Calculated properties

| crystal | symmetry | functional | Vzz at the Ir nucleus [×10²¹ V/m²] | EFG asymmetry parameter η at the Ir site |
|---|---|---|---|---|
| Ca2Ir2Sn3 | C2/m | r²SCAN | 7.36 | 0.10 |